We ran DFT-r2SCAN on orthorhombic Ag1 Ba1 O2 (space group No. 40) and found that its volume is 18 Å³/atom. We ran DFT-HSE06 on ScSbO4 (space group P2/c) and found that its volume is 12 Å³/atom.